First-principles data

At the DD-r2SCANH with spin-orbit coupling level, 3R-tungsten(IV) sulfide shows a bandgap difference (lowest direct − fundamental, DD-r2SCANH) of 0.58 eV.
At the DD-r2SCANH with spin-orbit coupling level, Tl2Cu2ZrTe4 (C222, #21) shows a bandgap difference (lowest direct − fundamental, DD-r2SCANH) of 0.31 eV.
At the DD-r2SCANH with spin-orbit coupling level, Hg3SbO4(BO3) (Pna21) shows a bandgap difference (lowest direct − fundamental, DD-r2SCANH) of 0.06 eV.
At the DD-r2SCANH with spin-orbit coupling level, ordered Sr0.5Ca0.5O2 (P4/mmm, #123) shows a bandgap difference (lowest direct − fundamental, DD-r2SCANH) of 0.00 eV.
At the DD-r2SCANH with spin-orbit coupling level, ordered Mg0.5Cd0.5S (I-42d, #122) shows a bandgap difference (lowest direct − fundamental, DD-r2SCANH) of 0.00 eV.
At the DD-r2SCANH with spin-orbit coupling level, Ca2SnO4 (dicalcium stannate) (Pbam, #55) shows a bandgap difference (lowest direct − fundamental, DD-r2SCANH) of 0.12 eV.
According to DD-r2SCANH with spin-orbit coupling, KZnP (P63/mmc, #194) has a bandgap difference (lowest direct − fundamental, DD-r2SCANH) of 0.00 eV.
At the DD-r2SCANH with spin-orbit coupling level, SeOF2 (P21) shows a bandgap difference (lowest direct − fundamental, DD-r2SCANH) of 0.06 eV.
At the DD-r2SCANH with spin-orbit coupling level, Rb2NaYCl6 (Fm-3m, #225) shows a bandgap difference (lowest direct − fundamental, DD-r2SCANH) of 0.00 eV.
At the DD-r2SCANH with spin-orbit coupling level, ordered Mg0.2Zn0.8Te (P3m1, #156) shows a bandgap difference (lowest direct − fundamental, DD-r2SCANH) of 0.00 eV.
According to DD-r2SCANH, niningerite (magnesium monosulfide) has a bandgap difference (lowest direct − fundamental, DD-r2SCANH) of 1.19 eV.
According to DD-r2SCANH with spin-orbit coupling, Cu4SnP10 (R3m, #160) has a bandgap difference (lowest direct − fundamental, DD-r2SCANH) of 0.40 eV.
According to DD-r2SCANH with spin-orbit coupling, Ag2AlBSe4 (I-4) has a bandgap difference (lowest direct − fundamental, DD-r2SCANH) of 0.01 eV.
At the DD-r2SCANH with spin-orbit coupling level, Zn2SiTe4 (I-42m, #121) shows a bandgap difference (lowest direct − fundamental, DD-r2SCANH) of 0.57 eV.
According to DD-r2SCANH with spin-orbit coupling, KPaO3 (Pm-3m, #221) has a bandgap difference (lowest direct − fundamental, DD-r2SCANH) of 0.53 eV.
According to DD-r2SCANH with spin-orbit coupling, RbV3O8 (P21/m, #11) has a bandgap difference (lowest direct − fundamental, DD-r2SCANH) of 0.14 eV.
At the DD-r2SCANH with spin-orbit coupling level, epsilon-bismuth sesquioxide shows a bandgap difference (lowest direct − fundamental, DD-r2SCANH) of 0.00 eV.
At the DD-r2SCANH with spin-orbit coupling level, Ag2Al2Te3S (C2, #5) shows a bandgap difference (lowest direct − fundamental, DD-r2SCANH) of 0.00 eV.
According to DD-r2SCANH with spin-orbit coupling, InSn2I5 (I4/mcm, #140) has a bandgap difference (lowest direct − fundamental, DD-r2SCANH) of 0.20 eV.
At the DD-r2SCANH with spin-orbit coupling level, Ag2HgSiSe4 (I-42m, #121) shows a bandgap difference (lowest direct − fundamental, DD-r2SCANH) of 0.01 eV.
At the DD-r2SCANH with spin-orbit coupling level, cotunnite hafnium(IV) oxide shows a bandgap difference (lowest direct − fundamental, DD-r2SCANH) of 0.00 eV.
At the DD-r2SCANH with spin-orbit coupling level, CuAl2AsSe2 (I-4m2, #119) shows a bandgap difference (lowest direct − fundamental, DD-r2SCANH) of 0.00 eV.
According to DD-r2SCANH with spin-orbit coupling, Cd4TeSe2S (I-42m, #121) has a bandgap difference (lowest direct − fundamental, DD-r2SCANH) of 0.00 eV.
According to DD-r2SCANH with spin-orbit coupling, NaAg2CuTe2 (C2/m) has a bandgap difference (lowest direct − fundamental, DD-r2SCANH) of 0.05 eV.